Q: What does B3PW91 give for ordered Hf0.75Zr0.25O2 in P-42m, tetragonal (remark: doubtful: it includes the strain energy of another functional's geometry)?
A: The ZrO2–HfO2 mixing energy (P4/nbm endmembers as reference) is 1.860 meV/atom.

Q: What does GGA-PBEsol give for HfZr3O8 in P422 (remark: doubtful: the cell and its end members may not have kept one structure)?
A: The ZrO2–HfO2 mixing energy (P4/nbm endmembers as reference) is 1.074 meV/atom.